First-principles data

rev-vdW-DF2//r2SCAN+rVV10 gives the reaction H2(g) + F* → H* + HF(g) (exchange with a surface group; the two bonds swap partners) at a surface Si atom on (2×1) phase of F-covered Si(001) (surface cell area 2.36 nm²) (remark: not checked against measurements) an adsorption energy prior to reaction, negative for binding of -0.06 eV, a reaction energy ΔE, separated reactants → separated products of 0.89 eV, an E$_{rxn}$ with the gaseous product still adsorbed, relative to the separated reactants of 0.57 eV and an E$_{des}$ (product) of 0.32 eV.
r2SCAN+rVV10 gives the reaction O-SiH(NMe2)2* + H2O2 → O-Si(NMe2)2(OH)* + H2O (oxidant's insertion; following O-H* + SiH(NMe2)3 → O-SiH(NMe2)2* + HNMe2; the grafted Si is bonded to one O of the surface) on SiO$_2$(101) surface (α-cristobalite) bearing 4.9 OH/nm² as single silanols (surface cell area 1.63 nm²) (remark: not checked against measurements) an adsorption energy prior to reaction, negative for binding of -0.76 eV, a reaction energy ΔE, separated reactants → separated products of -4.67 eV, an overall reaction energy at the best site found, separated reactants to separated products of -4.76 eV, an E$_{rxn}$ with the gaseous product still adsorbed, relative to the separated reactants of -5.39 eV and an E$_{des}$ (product) of 0.72 eV.
r2SCAN+rVV10 predicts that the reaction SiH3Cl(g) → SiH2Cl* + H* (dissociative adsorption) at neighbouring atoms of two dimers in one row (bare Ge and bare Ge) on clean Si(001)-2×1 (2.36 nm² cell) (remark: not checked against measurements) has an adsorption energy prior to reaction, negative for binding of -0.38 eV.
RPBE//r2SCAN+rVV10 gives the reaction O-H* + SiMe3(NMe2) → O-SiMe3* + HNMe2 (first ligand exchange) on Ge(100) (2×1) dimer surface, one OH and one H per dimer, OH on the same-side atom of successive dimers (surface cell area 1.28 nm²) (remark: not checked against measurements) an adsorption energy prior to reaction, negative for binding of 0.14 eV, a reaction energy ΔE, separated reactants → separated products of -0.43 eV, an E$_{rxn}$ with the gaseous product still adsorbed, relative to the separated reactants of -0.24 eV and an E$_{des}$ (product) of -0.20 eV.
ωB97M-V//r2SCAN+rVV10 predicts that the reaction O-SiH2(NHtBu)* + H2O → O-SiH2(OH)* + tBuNH2 (co-reactant's ligand exchange; following O-H* + SiH2(NHtBu)2 → O-SiH2(NHtBu)* + tBuNH2; the grafted Si is bonded to one O of the surface) on amorphous InGaZnO$_4$ with 6.9×10¹⁴ OH/cm² (surface cell area 1.16 nm²) (remark: not checked against measurements; one patch of a glass that a learned potential made) has an adsorption energy prior to reaction, negative for binding of -0.65 eV, a reaction energy ΔE, separated reactants → separated products of -0.38 eV, an E$_{rxn}$ with the gaseous product still adsorbed, relative to the separated reactants of -1.01 eV and an E$_{des}$ (product) of 0.63 eV.
rev-vdW-DF2//r2SCAN+rVV10 gives the reaction OH* + EtSH → SEt* + H2O (surface group's replacement) on wurtzite-phase ZnO(0001) ALD starting surface with 5.6 bridging hydroxyls (OH) per nm² (surface cell area 1.08 nm²) (remark: not checked against measurements; the polar slab has an unscreened field) an adsorption energy prior to reaction, negative for binding of -0.57 eV.
rev-vdW-DF2//r2SCAN+rVV10 gives the ligand transfer F* + SiCl4 → Cl* + SiFCl3, which hands Cl to a top La atom (originally bonded to 9 F) on LaF3(0001) (1.33 nm² cell) (remark: not checked against measurements; other bonds change too) a pre-reaction adsorption energy, negative for a bound state of -0.42 eV, an overall reaction energy, separated reactants to separated products of -0.58 eV, an energy change from the separated reactants to the products as adsorbed, desorption not included of -1.08 eV and a reaction energy of the product desorption step of 0.50 eV.
HSE06-D3(BJ)//r2SCAN+rVV10 gives the reaction N-AlMe2* + NH3 → N-AlMe(NH2)* + CH4 (co-reactant's ligand exchange; following N-H* + AlMe3 → N-AlMe2* + CH4; the grafted Al is bonded to one N and two NH2 of the surface) on β-Si$_3$N$_4$ (0001) surface with NH$_2$ and NH densities of 6.0 and 6.0 nm⁻², respectively (surface cell area 1.50 nm²) (remark: not checked against measurements) an adsorption energy prior to reaction, negative for binding of -0.42 eV, a reaction energy ΔE, separated reactants → separated products of -0.85 eV, an overall reaction energy at the best site found, separated reactants to separated products of -1.21 eV, an E$_{rxn}$ with the gaseous product still adsorbed, relative to the separated reactants of -1.02 eV and an E$_{des}$ (product) of 0.16 eV.
RPBE//r2SCAN+rVV10 gives the reaction SiH3CH3(g) → SiH2CH3* + H* (dissociative adsorption; SiH2CH3 goes to the P atom and H to the Si atom) at the two atoms of one dimer (bare Si and bare P) on clean Si(001)-2×1 (2.36 nm² cell) (remark: not checked against measurements) an adsorption energy prior to reaction, negative for binding of 0.17 eV and a reaction energy with the separated reactants as the zero of energy, to the product of -0.96 eV.
rev-vdW-DF2//r2SCAN+rVV10 gives the reaction SiH3CH3(g) → SiH2CH3* + H* (dissociative adsorption) at the two atoms of one dimer (bare Si and bare Si) on clean Si(001)-2×1, with one Sn atom in the nearest like top site that isn't bonded to the site (2.36 nm² cell) (remark: not checked against measurements) an adsorption energy prior to reaction, negative for binding of -0.58 eV and a reaction energy with the separated reactants as the zero of energy, to the product of -2.07 eV.
RPBE//r2SCAN+rVV10 predicts that the reaction EtSH → SEt* + H* (dissociative adsorption) on bare W(110) facet (surface cell area 1.13 nm²) (remark: not checked against measurements) has an adsorption energy prior to reaction, negative for binding of -0.89 eV and a reaction energy with the separated reactants as the zero of energy, to the product of -2.38 eV.
HSE06-D3(BJ)//r2SCAN+rVV10 gives the reaction In(CH3)3(g) + H* → In(CH3)2* + CH4(g) (exchange with a surface group; the molecule's C atom bonds to the surface group's H atom, and the rest of the molecule stays on the surface) at a surface P atom on H-covered 2×2 InP(001) surface (one H per dimer, 1.39 nm² cell) (remark: not checked against measurements) an adsorption energy prior to reaction, negative for binding of -1.16 eV, a reaction energy ΔE, separated reactants → separated products of -1.84 eV and an E$_{rxn}$ with the gaseous product still adsorbed, relative to the separated reactants of -1.43 eV.
RPBE//r2SCAN+rVV10 gives the reaction O-H* + HfCl4 → O-HfCl3* + HCl (first ligand exchange) on AlN(10$\bar{1}$0) with OH on every surface Al and H on every surface N, one per atom (surface cell area 0.93 nm²) (remark: not checked against measurements) an adsorption energy prior to reaction, negative for binding of -0.61 eV.
r2SCAN+rVV10 predicts that the reaction GeH4(g) + Cl* → H* + GeH3Cl(g) (exchange with a surface group; the two bonds swap partners) at a surface Si atom on Cl-terminated Si(001)-(2×1) with one subsurface C atom directly below the reaction site (surface cell area 2.36 nm²) (remark: not checked against measurements) has an adsorption energy prior to reaction, negative for binding of -0.14 eV, a reaction energy ΔE, separated reactants → separated products of 0.21 eV, an E$_{rxn}$ with the gaseous product still adsorbed, relative to the separated reactants of -0.02 eV and an E$_{des}$ (product) of 0.23 eV.
rev-vdW-DF2//r2SCAN+rVV10 gives the etch step *Hf + *OH + HBr(g) → *Hf-Br + H2O(g) (HBr turning OH into H2O; once the site has reacted with 1 HBr) on bare monoclinic HfO2(001) (1.06 nm² cell) (remark: not checked against measurements; the reference surface relaxed to a lower form; the surface is metastable, as it has a lower form) a pre-reaction adsorption energy, negative for a bound state of -0.55 eV, an overall reaction energy, separated reactants to separated products of -0.11 eV, an energy change from the separated reactants to the products as adsorbed, desorption not included of -0.49 eV and a reaction energy of the product desorption step of 0.38 eV.
rev-vdW-DF2//r2SCAN+rVV10 gives the reaction Cl(g) + H* → HCl(g) (abstraction by a radical) at a surface Si atom on (2×1) phase of H-covered Si(001) (surface cell area 2.36 nm²) (remark: not checked against measurements; an electron probably moves on adsorption; other bonds change too; the surface has already gained unpaired spins) an adsorption energy prior to reaction, negative for binding of -1.81 eV.